Task: estimate the r2SCAN result for Cr2Ru5Ir (space group I4/mmm) (remark: not the ground state; doubtful).
Answer: computed energy gap 0.00 eV

Task: estimate the r2SCAN result for RbNaGa2Si2 (space group P4mm) (in the unit cell of RbNaAl2Si2).
Answer: mean nearest-neighbour distance 2.796 Å and average nearest-neighbor distance at the 4-coordinate Ga site 2.582 Å

Q: What does r2SCAN give for CuAgHgSiTe4 (space group I-4)?
A: The volume per atom is 29.7 Å^3/atom.

Q: What does rigid-ion Morse (force field) give for Li2O (space group Fm-3m) (-1.5% (110) biaxial strain)?
A: The strain energy is 2.623 meV atom⁻¹ and the average in-plane stress (tensile positive) is -3.449 GPa.

Q: What does PBEsol give for half-Heusler HfCoBi (remark: without LO-TO splitting)?
A: The ω_max(Γ) is 222 cm^-1.

Q: What does r2SCAN+SOC give for Ca4LaYN4 (space group P2/m) (remark: doubtful: it includes the strain energy of another functional's geometry)?
A: The ΔE_f is -1.21 eV/atom.

Task: estimate the PBEsol result for PrGaSe2 (space group Pm).
Answer: volume per atom 22.6 Å^3/atom

Task: estimate the HSE06 result for PtPd6Ag (space group Fm-3m).
Answer: bulk modulus B_0 175 GPa